| compound | symmetry | method | GH [GPa] | VRH-averaged elastic modulus E [GPa] | second-order elastic constant C11 [GPa] | second-order elastic constant C12 [GPa] | second-order elastic constant C13 [GPa] | second-order elastic constant C33 [GPa] |
|---|---|---|---|---|---|---|---|---|
| Sc3AuAl2 | P4/mmm | PET-OMat-S (machine-learned potential) | 32.00 | 84.85 | 97.21 | 78.34 | 75.13 | 84.81 |